FeN$_4$ (iron tetranitride) (P$\bar{1}$), -1% biaxial strain in the (001) plane; r2SCAN (remark: without LO-TO splitting); maximum zone-center phonon frequency (no LO-TO splitting) 1211 cm⁻¹
HfZr$_4$Cu (P4/mmm); r2SCAN; cell parameter a 3.201 Å; c-axis length 12.39 Å; volumetric mass density 7.939 g/cm3; ⟨d$_{NN}$⟩ 3.013 Å; mean bond length at the Cu site for 12-fold coordination 2.962 Å
CaVZnF$_6$ (P312), +3.6% biaxial strain in the (0001) plane, other dimensions held; HSE06; lowest Γ-point phonon frequency excluding acoustic modes (imaginary reported as negative) 128.4 cm⁻¹
CsLiSnBr$_5$Cl (P1); MACE-MPA-0+D3(BJ) (machine-learned potential); G$_H$ 4.29 GPa; isotropic Young's modulus in the Voigt–Reuss–Hill (VRH) scheme 11.33 GPa; highest Gamma-point phonon wavenumber of the calculated cell 273.5 cm⁻¹; energy relative to the composition-weighted average of CsLiSnCl$_6$ and CsLiSnBr$_6$ in their P312 forms 0.503 meV per atom; Voigt-Reuss-Hill Poisson ratio ν$_{VRH}$ 0.320; longitudinal sound velocity v$_l$ (polycrystalline) 2.145 km/s
Y$_3$Sc$_2$InN$_6$ (C2/m); r2SCAN; lowest Γ-point phonon frequency excluding acoustic modes (imaginary reported as negative) 40.25 cm⁻¹
CuSnSb$_2$ (Cmmm); HISS; calculated bandgap energy 0.00 eV
Co$_2$Pd$_3$Pt$_3$ (Fmmm); r²SCAN+rVV10; atomic volume 14.2 A^3/atom
MgHgS2 (I41/amd); r2SCAN; volumetric mass density 6.087 g/cm3; ⟨d$_{NN}$⟩ 2.630 Å; cell parameter a 5.286 Å; c-axis length 11.29 Å; average of the 6 shortest interatomic distances from the Hg site 2.774 Å